Calculations on Cd6SeS5 (Cm) with r2SCAN yield an electron effective mass m* of 0.14 m_e. Calculations on InGaBAlP4 (Pm) with PW91 yield an electron effective mass m* of 0.47 m_e. With PBE, we obtain for ordered In0.2Al0.8P0.6As0.4 (Cm) (remark: doubtful) an electron effective mass m* of 0.35 m_e. Calculations on ordered GaSe0.875S0.125 (Cm) with PBE+D3(BJ) yield an electron effective mass m* of 0.12 m_e. Calculations on YInZn2Si2N6 (P1) with PBE yield an electron effective mass m* of 0.27 m_e. With LDA, we obtain for MoSeTe (P63mc) an electron effective mass m* of 0.49 m_e. Calculations on ordered In0.375Ga0.25Al0.375N (Cm) with PBEsol yield an electron effective mass m* of 0.14 m_e. With PBEsol, we obtain for In2SeS (Pmn21) an electron effective mass m* of 0.21 m_e. Calculations on Al2HfMoO8 (Cm) with r2SCAN yield an electron effective mass m* of 2.00 m_e. With PBEsol, we obtain for Li3Al2GaO6 (C2/m) an electron effective mass m* of 0.52 m_e. With PBEsol, we obtain for NaAgAu2F8 (I422) an electron effective mass m* of 1.78 m_e. Calculations on ordered CdTe0.125Se0.875 (P3m1) with r2SCAN yield an electron effective mass m* of 0.09 m_e. Calculations on ordered Na0.75Li1.25O (P-43m) with PBEsol+D3(BJ) yield an electron effective mass m* of 0.50 m_e. Calculations on In2GaP3 (P1) with PBE+D4 yield an electron effective mass m* of 0.07 m_e. With PBE, we obtain for InAlO3 (Cm) an electron effective mass m* of 0.26 m_e. Calculations on BiSbSeTe2 (R3m) with PBE+D3(BJ) (remark: doubtful: the gap is so narrow that the bands may be inverted) yield an electron effective mass m* of 0.11 m_e. Calculations on a sheet of Ga4TeSeS2 (Cm) (2 layers) with MS2 (remark: doubtful) yield an electron effective mass m* of 0.29 m_e. With PBE, we obtain for Cs4NaAgTa2S8 (F222) an electron effective mass m* of 1.64 m_e. Calculations on Pb2SnS2Se (Cm) with PBE (remark: doubtful) yield an electron effective mass m* of 0.25 m_e. Calculations on Ca6As3BrCl2 (P31m) with LDA yield an electron effective mass m* of 0.29 m_e. With PBE+D3(BJ), we obtain for ScSbSe2Te (R3m) an electron effective mass m* of 0.56 m_e. With LDA+U, we obtain for Sr2ScVO6 (I4/m) (remark: doubtful) an electron effective mass m* of 0.93 m_e. With MS2, we obtain for magnesium germanium nitride (MgGeN2) (P3m1) an electron effective mass m* of 0.12 m_e. Calculations on InGaAl4N6 (Cm) with rSCAN yield an electron effective mass m* of 0.27 m_e.